{"compound": "wurtzite GaN", "space_group": "P63mc", "system": "As on N's site next to B on Ga's site, in its lowest form at each charge", "method": "DFT-r2SCAN", "remark": "not checked against measurements", "charge-state transition level (+/0) referenced to the VBM [eV]": 0.25, "d(ET − EV)/dp, +1/0 level [meV/GPa]": -3, "pressure coefficient of the (+1/0) transition level relative to the conduction band, as depth below the CBM [meV/GPa]": 39}
{"compound": "substitutional N on the O site in amorphous In-Ga-O (In:Ga = 1:2)", "system": "4-fold O site, pre-defect Ga–O distances 1.88/1.94/2.03/2.07 Å", "method": "DFT-HSE06", "remark": "a learned potential made the glass; not checked against measurements, and a related check on crystals missed; one site in one model", "energy change on filling the oxygen vacancy from ½N2 (charge 0 before and -1 after, Fermi level at the conduction band edge, negative if favourable) [eV]": 0.31, "energy change on filling the oxygen vacancy from ½N2 (charge +2 before and -1 after, Fermi level at the conduction band edge, negative if favourable) [eV]": 0.00}
{"compound": "bare Cu(111) surface", "system": "ordered monolayer of the phosphonic acid C10H6F17O3P (R-PO(OH)2 → RPO3* + H2, R = 1H,1H,2H,2H-perfluorodecyl), 3.64 molecules per square nanometre, with 2 in the computational cell", "method": "optB88-vdW on rev-vdW-DF2 geometries", "remark": "this kind of calculation missed its lab check; such changes were mostly too negative; noisy by about 0.05 eV", "ΔWF upon coating [eV]": 1.32}
{"compound": "a-C:H with a hydrogen content of 36 at.% (simulation cell C96H54)", "system": "one HCl molecule, in the bottleneck ring (24 C) of one supercell, centered 1.65 Å from the nearest atom of the undistorted network, nearest contact 1.62 Å (H–C)", "method": "rev-vdW-DF2 on r2SCAN+rVV10 geometries", "remark": "not checked against measurements; the glass is a bond-switching model; for the intact gas, which may also react with the glass; a lower path may be missing", "percolation barrier for permeation through the glass, measured from the free gas [eV]": 1.79, "migration barrier from the lowest-energy site to the highest saddle point on the most favorable path through the glass [eV]": 2.38}
{"compound": "elementary step CH3NC(CH2)NCH2* + * → CH3NCCH2* + CH2N* on Si-terminated NiSi2(111)", "method": "rev-vdW-DF2", "remark": "this method missed its lab check", "activation barrier relative to the adsorbed reactant [eV]": 0.95}
{"compound": "CH3NH2* → CH3NH* + H* on the Si-terminated tetragonal MoSi2(112) surface", "method": "harmonic transition-state theory on RPBE//rev-vdW-DF2", "log10 of the rate constant of the forward reaction in s⁻¹ at 200 °C": 4.2, "log10 of the rate constant of the forward reaction in s⁻¹ at 300 °C": 5.7, "log10 of the rate constant of the forward reaction in s⁻¹ at 400 °C": 6.7, "log10 of the reverse rate constant in s⁻¹ at 300 °C, per site at unit coverages": -0.6, "log10 of the reactive sticking probability at 300 °C": -5.3}
{"compound": "AlH2(NiPr2)⁻(g) → AlH2(g) + NiPr2⁻(g)", "method": "ωB97M-V//ωB97X-D3(BJ)", "remark": "not checked against measurements; the ion is at best metastable", "E_diss at 0 K [eV]": 3.18}
{"compound": "hcp Ru(0001) / Pd3Si-terminated Fe2P-type Pd2Si(0001) junction", "system": "listed bottom to top, common cell with 16:3 surface unit cells, peak strain 1.8%, successive crystals' close-packed directions rotated 21°", "method": "PBEsol + Landauer transport", "remark": "the same calculation in r2SCAN missed its lab check on sharp joins of pure metals; an idealized interface; may not be converged", "resistance-area product [fΩ m²]": 2.49, "average electron reflection coefficient, incident from the bottom Ru [%]": 84.2, "average reflection probability of electrons arriving from the overlying Pd2Si [%]": 45.5, "Landauer G/A [×10¹⁵ S/m²]": 0.2607}
{"compound": "gas-phase dissociation InMe2(NHtBu) → InMe(NHtBu) + CH3", "method": "r2SCAN-D4//ωB97X-D3(BJ)", "remark": "not checked against measurements", "dissociation energy at 0 K [eV]": 2.44}
{"compound": "a free-standing (001) film of 2 cation layers cut from polar orthorhombic (Pca21) Hf0.5Zr0.5O2", "system": "polar axis c, Hf and Zr in alternate planes, with 2 H2O taken up on each face per 26 Å² cell", "method": "one-shot HSE06 on r2SCAN+rVV10 orbitals and geometries", "remark": "this method missed its lab check; it may have no barrier to the lower form; sensitive to the arrangement of H; only metastable; the k-mesh can miss a band edge", "ionisation potential from the bulk valence band maximum at the positively polarised face [eV]": 6.35, "ionisation energy I from bulk Ev at the surface with negative bound charge [eV]": 6.68}
{"compound": "Al(CH2CHCH2)Cl2(a) → Al(CH2CHCH2)Cl(a) + Cl(a) on NiAl(110)-Al/Ni", "method": "harmonic transition-state theory on r2SCAN+rVV10//rev-vdW-DF2", "remark": "the same calculation in rev-vdW-DF2 missed its lab check on barriers", "log10 of the rate constant of the forward reaction in s⁻¹ at 200 °C": 9.2, "log10 of the rate constant of the forward reaction in s⁻¹ at 300 °C": 9.9, "log10 of the rate constant of the forward reaction in s⁻¹ at 400 °C": 10.4, "log10 of the reverse rate constant in s⁻¹ at 300 °C, per site at unit coverages": 11.4, "log10 of the reactive sticking probability at 300 °C": 0.0}
{"compound": "Br adatom on a freestanding 2H-WSe2 monolayer", "method": "r2SCAN+rVV10", "stable charge state at midgap Fermi level [e]": -1}
{"compound": "the reaction CH2CHCH2* + O* → CH2CCH2* + OH* on Ir(111)", "method": "harmonic transition-state theory on r2SCAN+rVV10//rev-vdW-DF2", "remark": "the same calculation in rev-vdW-DF2 missed its lab check on barriers", "log10(kf/s⁻¹) at 200 °C, per site at unit coverages": -1.7, "log10(kf/s⁻¹) at 300 °C, per site at unit coverages": 0.8, "log10(kf/s⁻¹) at 400 °C, per site at unit coverages": 2.6, "log10 of the reverse rate constant in s⁻¹ at 300 °C, per site at unit coverages": 2.4}
{"compound": "wurtzite AlN doped with 25% Sc on the cation sites", "system": "(0001) film, -2% biaxial strain, one Al36Sc12N48 SQS", "method": "DFT-PBEsol", "remark": "the same calculation in r2SCAN+rVV10 missed its lab check", "optical dielectric constant normal to the c-axis": 5.18, "ε∞,∥": 5.43}
{"compound": "atomic Br adlayer on Si-terminated Mo5Si3(110)", "system": "surface cell area 1.01 nm²", "method": "r2SCAN+rVV10//rev-vdW-DF2", "remark": "not checked against measurements", "average formation energy per adsorbate at a coverage of 1.0 nm⁻², relative to gas-phase Br2 [eV]": -2.39, "average formation energy per adsorbate at a coverage of 2.0 nm⁻², relative to gas-phase Br2 [eV]": -2.37, "average formation energy per adsorbate at a coverage of 3.0 nm⁻², relative to gas-phase Br2 [eV]": -2.34, "average formation energy per adsorbate at a coverage of 5.0 nm⁻², relative to gas-phase Br2 [eV]": -2.11, "average formation energy per adsorbate at a coverage of 6.0 nm⁻², relative to gas-phase Br2 [eV]": -2.04, "average formation energy per adsorbate at a coverage of 7.0 nm⁻², relative to gas-phase Br2 [eV]": -1.94}
{"compound": "gas-phase reaction Ru(tmm)(CO)2 + Si(OH)3(Si(OH)3) → Ru(Si(OH)3)2(tmm)(CO)2", "system": "second reactant: a molecular model of an oxygen vacancy, which is an Si-Si bond; surface modeled: silica; tmm: trimethylenemethane", "method": "PW6B95-D3(BJ)//ωB97X-D3(BJ)", "remark": "not checked against measurements", "H(TS) − H(separated reactants) at 298 K on the singlet (S = 0) surface [kJ/mol]": -31.2}